Calculated properties

With RPBE//rev-vdW-DF2, we obtain for the bond-breaking step NH3* → NH2* + H* on chlorine-precovered molybdenum (110), 5.3 Cl nm⁻² (1.12 nm² cell) (remark: not checked against measurements) a ΔEr (each adsorbed species calculated separately) of -0.42 eV.

Calculations on the attack of aqueous F⁻, accompanied by NH4⁺, on SiGe (modeled by the Si(GeH3)(OH)2-GeH3 cluster) with rupture of the Si–Ge bond (3 further explicit waters, etchant at 1 mol/L, its parts already together, associative path) with LC-ωPBE-D3(BJ)/SMD//B3LYP-D4 (remark: this method missed its lab check) yield a ΔG(separated reactants → product complex) at 25 °C of -67.0 kJ mol⁻¹.

Calculations on an O atom (bonded to 4 Zn; 3.23 Å from the defect) at an O vacancy (charge +2; the missing O was bonded to 1 Ga and 3 Zn; nearest metals Zn at 2.3 Å, Zn at 2.4 Å, Ga at 2.7 Å, Zn at 2.7 Å and Zn at 3.2 Å) in Ga-Zn-O in the amorphous phase (Ga:Zn at. ratio 1:5) with LAK on r2SCAN geometries (remark: such values missed their lab check; a learned potential made the glass) yield an oxygen-17 quadrupolar coupling C_Q of 2.08 MHz.

Calculations on gaseous MoF4Cl⁺ (singlet, cation of: chlorotetrafluoromolybdenum) with ωB97X-D3(BJ) yield a zero-point energy correction of 0.332 eV, a smallest harmonic wavenumber of 66 cm^-1 and a highest ν_harm of 819 cm^-1.

With r²SCAN, we obtain for an In atom (bonded to 5 O; 3.46 Å from the defect) at interstitial H (charge -1; as a hydroxyl; nearest metals Zn at 2.5 Å, Zn at 2.5 Å, Zn at 2.5 Å, Zn at 2.6 Å and Zn at 3.1 Å) in amorphous mixed oxide of indium, gallium and zinc in the atomic proportions 1:1:4 (remark: such values missed their lab check, which had only other elements; a learned potential made the glass; metals trap two of the electrons, and in HSE06 such forms are almost never as stable as charge +1) a nuclear quadrupole interaction constant C_Q(¹¹⁵In) of 250 MHz and an EFG tensor asymmetry of 0.70.

With r2SCAN+rVV10, we obtain for one Cl2 molecule in organosilicate glass (SiCOH) with CH3/Si = 1/3 (Si30C10O55H30 model) (at one cell's lowest site, centred 2.6 Å from the nearest atom of the undisturbed glass, closest contact Cl to H 2.91 Å) (remark: not checked against measurements; the glass is a bond-switching model) an energy of solution from the gas phase (negative if energetically favourable) of -0.50 eV and a zero-point energy correction to the solution energy of 0.02 eV.

Calculations on Si_Hf–H_i in m-hafnium oxide (charge +1, atom: Hf with 7 O at 2.02 to 2.47 Å, 3.1 Å from the defect) with r2SCAN ΔSCF (remark: such values missed their lab check, which had only other elements; the frozen core may make Hf's shifts 10 to 20% too large) yield a Hf 4f core-electron binding energy shift (ΔCEBE) relative to the pristine lattice of 0.62 eV, an initial-state term of ΔEB(Hf 4f) (defective minus perfect crystal) of 0.63 eV and a ΔEB(Hf 4f) due to final-state effects (vs. the pristine host) of -0.01 eV.

Calculations on the gas-phase ligand exchange IrF6 + SiH2Cl2 → IrHF5 + SiHCl2F with ωB97X-D3(BJ) yield a length of the newly formed Ir–H bond in the first product of 1.59 Å, a BO_Mayer(Ir–H) of the new bond in product 1 of 0.88, a Hirshfeld stockholder charge on the first product's iridium atom of 0.77 e, a newly formed Si–F bond distance in product 2 of 1.59 Å, a MBO of the newly formed Si–F bond in product 2 of 1.15 and a Hirshfeld charge on Si in the second product of 0.43 e.

With scalar-relativistic r2SCAN, we obtain for the Cu–Kr pair (neutral atoms, isolated) (lowest electronic state found, relative to the separate atoms) (remark: not checked against measurements) an interatomic potential at 2 Å of 1.003 eV, an interatomic potential at 2.2 Å of 0.344 eV, an interatomic potential at 2.4 Å of 0.104 eV and an interatomic potential at 2.6 Å of 0.018 eV.

Calculations on the surface reaction Si3H8_ads → SiH3SiH2SiH2_ads + H_ads on CoSi(100), Co/Si termination with RPBE//rev-vdW-DF2 (remark: an adsorbate has partly split; it probably has a faster way to split; no saddle was found on the path) yield a barrier along the proposed path, relative to the adsorbed reactant of 0.21 eV.

With r2SCAN + Boltzmann transport with a constant mean free path, we obtain for YRhIn in P-62m (r2SCAN structure) (remark: not checked against measurements) a transverse ordinary magnetoresistance Δρ/ρ0 (three-axis mean, B × mean free path = 100 T·nm) of 3.3 %, a transverse ordinary magnetoresistance Δρ/ρ0 (three-axis mean, B × mean free path = 1000 T·nm) of 58 %, a longitudinal orbital MR (three-axis average, field × mean free path = 100 T nm) of 2.1 % and a longitudinal orbital MR (three-axis average, field × mean free path = 1000 T nm) of 31 %.

Calculations on the point defect N_O in A-type lanthanum oxide (in its lowest form at each charge) with HSE06 (remark: its two charges lie on unlike sites or axes; not checked against measurements) yield a (0/-1) charge transition level above the VBM of 2.32 eV, a shift per unit pressure of the (0/-1) defect level measured from the valence band edge, ET − EV of 0 meV/GPa and a pressure dependence of the (0/-1) level depth below EC, d(EC − ET)/dP of 5 meV/GPa.